DFT results

HfMgTi2As2 in I4mm; SevenNet-0 (machine-learned potential); shear modulus (Hill average): 23.47 GPa; Young's modulus (Hill average): 66.22 GPa; elastic constant C11: 158.6 GPa; elastic constant C12: 103.0 GPa; elastic constant C13: 100.2 GPa; elastic constant C33: 193.1 GPa
Al7CaIr2 in No. 139; PET-OMat-S (machine-learned potential); shear modulus (Hill average): 42.72 GPa; Young's modulus (Hill average): 109.7 GPa; elastic constant C11: 155.3 GPa; elastic constant C12: 44.09 GPa; elastic constant C13: 60.56 GPa; elastic constant C33: 123.4 GPa